Task: estimate the r2SCAN result for Al on Hf's site next to Ti on Hf's site in monoclinic HfO2 [P21/c].
Answer: E_rel (lowest found at r = 4.54 Å, q = -1, zero at the nearest pair) 0.10 eV